Within DFT (PBEsol), the (11-20) surface plane of TiAgIn (space group P6₃/mmc, no. 194) (t_film = 7.0 Å) is found to have a work function of 4.56 eV.

The (110) surface of Ti3WNi2 (space group P4/mmm) (8.7 Å film) was studied in HSE06 hybrid DFT, where its work function equals 4.38 eV.